Compound  System  Theory  Remark  Initial-state O 1s core-level shift (CLS) from the mean O binding energy in the defect-free film [eV]  O 1s binding energy shift in the initial-state approximation, relative to the same atom without the defect [eV]
low-density amorphous InGaZnO4 (4.75 g/cm³)  O atom (bonded to 2 In, 1 Ga and 1 Zn; 3.20 Å from the defect) at an O vacancy (charge +2; the missing O was bonded to 2 In and 1 Ga; nearest metals Ga at 1.7 Å, In at 2.5 Å, In at 2.7 Å, Zn at 3.1 Å and In at 3.4 Å)  r²SCAN  not checked against measurements; a learned potential made the glass; without the cell's charged background, about 0.2 eV higher per unit of positive charge; with the core hole its sign may differ  0.12  0.15